Calculated properties

The band of the Si-O stretch of OH bonded to Si (mixed with the bend of OH bonded to Si; motion of the slab's own bonds; 6 modes per cell) at the reacting site before the step Mo(CO)6 → Mo(CO)5* + CO on hydroxylated α-cristobalite SiO$_{2}$(101) (single silanols, 4.9 OH/nm²) (A$_{cell}$ = 1.6 nm²) was studied in PBEsol (remark: not checked against measurements; rough, from few k-points), where its total in-plane IR intensity per cell (both components added) equals 750 km/mol.